gaseous MoCl5(OSiMe3), name: pentachloro(trimethylsiloxo)molybdenum | ωB97M-V without VV10//ωB97X-D3(BJ) (remark: not checked against measurements) | isotropic static electronic polarizability 29.7 Å^3
gaseous BCl2(iPr-amd), name: dichloro(N,N'-diisopropylacetamidinato)borane | ωB97M-V without VV10//ωB97X-D3(BJ) (remark: not checked against measurements) | isotropic static electronic polarizability 22.9 Å^3
gaseous MnCp(CO)2(NCMe), name: (acetonitrile)dicarbonyl(cyclopentadienyl)manganese | ωB97M-V without VV10//ωB97X-D3(BJ) (remark: not checked against measurements) | isotropic static electronic polarizability 21.3 Å^3
gaseous MoF5(hmds), name: (bis(trimethylsilyl)amido)pentafluoromolybdenum | ωB97M-V without VV10//ωB97X-D3(BJ) (remark: not checked against measurements) | isotropic static electronic polarizability 26.5 Å^3